Calculations on RuPtAl2 in P4/mmm with HSE12s yield a calculated band gap of 0.00 eV.
With r2SCAN0, we obtain for Mg2SnS4 in Cmc21 a calculated band gap of 2.51 eV. Experiment gives Mg2SnS4 (orthorhombic, Pnma) a band gap of 2.05 eV (approximate).
With TM, we obtain for YPo in R-3m, #166 a formation energy of -1.01 eV/atom.
Calculations on methane (CH<sub>4</sub>) in I-43m, #217 with HSE06+D3 (remark: without LO-TO splitting) yield a highest zone-center phonon of 3165 cm-1.